Within r2SCAN, orthorhombic CuMnGeS4 in Imma is found to have an electrons per atom (filled shells, Cu 3d) of 9.6, a band centre from the Fermi level (filled shells, Cu 3d) of -2.58 eV, an electrons per atom (filled shells, Mn 3d) of 5.3, a band centre from the Fermi level (filled shells, Mn 3d) of -3.71 eV, an electrons per atom (filled shells, Ge 4s) of 1.4 and a band centre from the Fermi level (filled shells, Ge 4s) of -9.63 eV.
orthorhombic TbNi4Si in Cmmm was studied in r2SCAN, where its electrons per atom (filled shells, Tb 5d) equals 2.4, its band centre from the Fermi level (filled shells, Tb 5d) equals -2.97 eV, its electrons per atom (filled shells, Ni 3d) equals 8.9, its band centre from the Fermi level (filled shells, Ni 3d) equals -2.06 eV, its electrons per atom (filled shells, Si 3p) equals 3.1 and its band centre from the Fermi level (filled shells, Si 3p) equals -4.39 eV.
Within r2SCAN+rVV10, tetragonal La5P4F in I4 is found to have an electrons per atom (filled shells, La 5d) of 2.0, a band centre from the Fermi level (filled shells, La 5d) of -2.93 eV, an electrons per atom (filled shells, La 4f) of 0.2, a band centre from the Fermi level (filled shells, La 4f) of -2.17 eV, an electrons per atom (filled shells, P 3p) of 3.8 and a band centre from the Fermi level (filled shells, P 3p) of -2.58 eV.
Within r2SCAN, cubic ScMnRuAl in F-43m is found to have an electrons per atom (filled shells, Al 3p) of 2.5 and a band centre from the valence band top (filled shells, Al 3p) of -3.19 eV.
Within r2SCAN, K3VO4 in I-42m is found to have an electrons per atom (filled shells, K 3p) of 6.0, a band centre from the valence band top (filled shells, K 3p) of -11.91 eV, an electrons per atom (filled shells, V 3d) of 3.0, a band centre from the valence band top (filled shells, V 3d) of -2.44 eV, an electrons per atom (filled shells, O 2p) of 5.0 and a band centre from the valence band top (filled shells, O 2p) of -1.36 eV.
Y2Co3Si5 in Ibam was studied in r2SCAN, where its electrons per atom (filled shells, Y 4d) equals 2.4, its band centre from the Fermi level (filled shells, Y 4d) equals -3.05 eV, its electrons per atom (filled shells, Co 3d) equals 8.0, its band centre from the Fermi level (filled shells, Co 3d) equals -1.88 eV, its electrons per atom (filled shells, Si 3p) equals 2.9 and its band centre from the Fermi level (filled shells, Si 3p) equals -3.89 eV.
Within r2SCAN, orthorhombic Ca6In5Ga in Cmmm is found to have an electrons per atom (filled shells, In 5s) of 1.6, a band centre from the Fermi level (filled shells, In 5s) of -5.31 eV, an electrons per atom (filled shells, In 5p) of 2.7, a band centre from the Fermi level (filled shells, In 5p) of -1.60 eV, an electrons per atom (filled shells, Ga 4s) of 1.6 and a band centre from the Fermi level (filled shells, Ga 4s) of -5.82 eV.
hexagonal Y3Mg3Rh2Ga in P-62m was studied in r2SCAN, where its electrons per atom (filled shells, Y 4d) equals 2.1, its band centre from the Fermi level (filled shells, Y 4d) equals -2.08 eV, its electrons per atom (filled shells, Rh 4d) equals 8.6, its band centre from the Fermi level (filled shells, Rh 4d) equals -2.28 eV, its electrons per atom (filled shells, Ga 4s) equals 1.5 and its band centre from the Fermi level (filled shells, Ga 4s) equals -6.61 eV.